DFT results

Crystal & Space group & Method & Result \\
\hline
ScPt$_{3}$In$_{2}$ & Cmmm & r²SCAN & unscreened Drude ħω_p 4.18 eV; lowest bare plasma energy over all polarisations 2.24 eV; lowest plasmon energy 12.40 eV; plasmonic figure of merit −ε′/ε″ at 633 nm 0.03; solar absorptance of an opaque sample 40 %; visible light transmittance of a 10 nm film 22 % \\
LaIrIn5 & P4/mmm & r²SCAN & unscreened Drude ħω_p 4.73 eV; lowest bare plasma energy over all polarisations 4.04 eV; lowest plasmon energy 12.24 eV; plasmonic figure of merit −ε′/ε″ at 633 nm 0.06; solar absorptance of an opaque sample 40 %; visible light transmittance of a 10 nm film 21 % \\
Mg$_{4}$RhPtSi$_{2}$ & P$\bar{6}$m2 & r²SCAN & unscreened Drude ħω_p 4.84 eV; lowest bare plasma energy over all polarisations 0.94 eV; lowest plasmon energy 16.87 eV; solar absorptance of an opaque sample 48 %; visible light transmittance of a 10 nm film 31 %; hyperbolic bandwidth 0.40 eV \\
CaMg$_{2}$Au & Cmcm & r²SCAN & unscreened Drude ħω_p 4.71 eV; lowest bare plasma energy over all polarisations 3.95 eV; lowest plasmon energy 9.20 eV; plasmonic figure of merit −ε′/ε″ at 633 nm 0.86; solar absorptance of an opaque sample 27 %; visible light transmittance of a 10 nm film 34 % \\
Ni2SeS & Cmm2 & r²SCAN & unscreened Drude ħω_p 3.55 eV; lowest bare plasma energy over all polarisations 3.42 eV; lowest plasmon energy 3.43 eV; extent of the optically clear region above the plasmon energy 0.00 eV; plasmonic figure of merit −ε′/ε″ at 633 nm 0.68; solar absorptance of an opaque sample 41 % \\
Zr$_{4}$Al$_{3}$ & P6/mmm & r²SCAN & unscreened Drude ħω_p 3.92 eV; lowest bare plasma energy over all polarisations 3.30 eV; lowest plasmon energy 16.34 eV; plasmonic figure of merit −ε′/ε″ at 633 nm 0.16; solar absorptance of an opaque sample 39 %; visible light transmittance of a 10 nm film 20 % \\
Zr$_{5}$Ti$_{5}$Ge$_{6}$ & Amm2 & r²SCAN & unscreened Drude ħω_p 2.48 eV; lowest bare plasma energy over all polarisations 2.14 eV; lowest plasmon energy 17.85 eV; solar absorptance of an opaque sample 48 %; visible light transmittance of a 10 nm film 20 %; hyperbolic bandwidth 0.00 eV \\
Ni$_{2}$Ga$_{2}$Si & P$\bar{3}$m1 & r²SCAN & unscreened Drude ħω_p 5.56 eV; lowest bare plasma energy over all polarisations 4.43 eV; lowest plasmon energy 17.34 eV; solar absorptance of an opaque sample 45 %; visible light transmittance of a 10 nm film 26 %; hyperbolic bandwidth 0.00 eV \\
Au$_{5}$SiSb & P4/mmm & r²SCAN & unscreened Drude ħω_p 5.47 eV; lowest bare plasma energy over all polarisations 3.80 eV; lowest plasmon energy 12.58 eV; plasmonic figure of merit −ε′/ε″ at 633 nm 0.23; solar absorptance of an opaque sample 33 %; visible light transmittance of a 10 nm film 15 % \\
TiWC & P2$_{1}$/c & r²SCAN & unscreened Drude ħω_p 3.04 eV; lowest bare plasma energy over all polarisations 2.90 eV; lowest plasmon energy 22.78 eV; solar absorptance of an opaque sample 45 %; visible light transmittance of a 10 nm film 21 %; hyperbolic bandwidth 0.00 eV \\
Zr$_{5}$Bi & P$\bar{6}$2m & r²SCAN & unscreened Drude ħω_p 2.87 eV; lowest bare plasma energy over all polarisations 2.67 eV; lowest plasmon energy 16.62 eV; plasmonic figure of merit −ε′/ε″ at 633 nm 0.07; solar absorptance of an opaque sample 40 %; visible light transmittance of a 10 nm film 18 % \\
La$_{2}$Ni$_{4}$AgSn$_{3}$ & P$\bar{4}$m2 & r²SCAN & unscreened Drude ħω_p 3.78 eV; lowest bare plasma energy over all polarisations 2.82 eV; lowest plasmon energy 12.79 eV; plasmonic figure of merit −ε′/ε″ at 633 nm 0.21; solar absorptance of an opaque sample 44 %; visible light transmittance of a 10 nm film 36 % \\
Ti$_{3}$Rh$_{2}$Cu & P4/mmm & r²SCAN & unscreened Drude ħω_p 3.58 eV; lowest bare plasma energy over all polarisations 1.69 eV; lowest plasmon energy 12.75 eV; plasmonic figure of merit −ε′/ε″ at 633 nm 0.14; solar absorptance of an opaque sample 43 %; visible light transmittance of a 10 nm film 35 % \\
BaRh$_{2}$Ga$_{5}$ & Immm & r²SCAN & unscreened Drude ħω_p 4.58 eV; lowest bare plasma energy over all polarisations 3.88 eV; lowest plasmon energy 12.70 eV; plasmonic figure of merit −ε′/ε″ at 633 nm 0.40; solar absorptance of an opaque sample 39 %; visible light transmittance of a 10 nm film 30 % \\
CuAuGa4 & P4/mmm & r²SCAN & unscreened Drude ħω_p 7.43 eV; lowest bare plasma energy over all polarisations 6.90 eV; lowest plasmon energy 14.47 eV; plasmonic figure of merit −ε′/ε″ at 633 nm 0.33; solar absorptance of an opaque sample 25 %; visible light transmittance of a 10 nm film 14 % \\
LaScCo4B4 & P4/mmm & r²SCAN & unscreened Drude ħω_p 2.94 eV; lowest bare plasma energy over all polarisations 2.84 eV; lowest plasmon energy 14.44 eV; solar absorptance of an opaque sample 44 %; visible light transmittance of a 10 nm film 27 %; hyperbolic bandwidth 0.00 eV \\
CaGe & Cmcm & r²SCAN & unscreened Drude ħω_p 2.48 eV; lowest bare plasma energy over all polarisations 1.66 eV; lowest plasmon energy 13.63 eV; solar absorptance of an opaque sample 59 %; visible light transmittance of a 10 nm film 27 %; hyperbolic bandwidth 0.07 eV \\
Ag5Au6Zn & Cmmm & r²SCAN & unscreened Drude ħω_p 8.06 eV; lowest bare plasma energy over all polarisations 7.84 eV; plasmonic figure of merit −ε′/ε″ at 633 nm 5.0; solar absorptance of an opaque sample 16 %; visible light transmittance of a 10 nm film 57 %; hyperbolic bandwidth 0.00 eV \\
SrPd$_{12}$Si$_{6}$ & R$\bar{3}$m & r²SCAN & unscreened Drude ħω_p 3.14 eV; lowest bare plasma energy over all polarisations 3.06 eV; lowest plasmon energy 17.15 eV; plasmonic figure of merit −ε′/ε″ at 633 nm 0.04; solar absorptance of an opaque sample 44 %; visible light transmittance of a 10 nm film 29 % \\
YMgAgCd & F$\bar{4}$3m & r²SCAN & unscreened Drude ħω_p 4.96 eV; lowest plasmon energy 10.66 eV; plasmonic figure of merit −ε′/ε″ at 633 nm 0.49; solar absorptance of an opaque sample 41 %; visible light transmittance of a 10 nm film 49 %; avg. Im ε$_{inter}$ for λ from 800 to 2500 nm 31 \\
MnPdAu$_{2}$ & P4/mmm & r²SCAN & unscreened Drude ħω_p 4.93 eV; lowest bare plasma energy over all polarisations 3.29 eV; plasmonic figure of merit −ε′/ε″ at 633 nm 0.34; solar absorptance of an opaque sample 36 %; visible light transmittance of a 10 nm film 23 %; hyperbolic bandwidth 0.19 eV \\
MgTi3Ir4 & R-3m & r²SCAN & unscreened Drude ħω_p 3.36 eV; lowest bare plasma energy over all polarisations 3.28 eV; lowest plasmon energy 13.11 eV; solar absorptance of an opaque sample 46 %; visible light transmittance of a 10 nm film 21 %; hyperbolic bandwidth 0.00 eV \\
La$_{2}$Pt$_{6}$SiB & I4mm & r²SCAN & unscreened Drude ħω_p 3.83 eV; lowest bare plasma energy over all polarisations 3.19 eV; lowest plasmon energy 13.05 eV; plasmonic figure of merit −ε′/ε″ at 633 nm 0.30; solar absorptance of an opaque sample 43 %; visible light transmittance of a 10 nm film 24 % \\
ScRh4CuAl2 & P4/mmm & r²SCAN & unscreened Drude ħω_p 4.00 eV; lowest bare plasma energy over all polarisations 3.73 eV; lowest plasmon energy 17.27 eV; solar absorptance of an opaque sample 45 %; visible light transmittance of a 10 nm film 20 %; hyperbolic bandwidth 0.00 eV \\